formula & case & method & upward displacement of the Mo atom at 107.24 fs [Å] & upward displacement of the Mo atom at 132.96 fs [Å] & upward displacement of the Mo atom at 164.48 fs [Å] & upward displacement of the Mo atom at 200.41 fs [Å] & upward displacement of the Mo atom at 242.41 fs [Å] \\
\hline
bare Mo(211) & recoil ejection of Mo from the surface, kick along the outward normal to the Mo atom, which has 12 Mo-Mo bonds to the surface and lies 1.05 Å below the highest atom, 0.97 nm² cell at 0 K, one trajectory after a recoil of 9.333 eV & r2SCAN molecular dynamics & 3.52 & 4.05 & 4.58 & 5.07 & 5.56 \\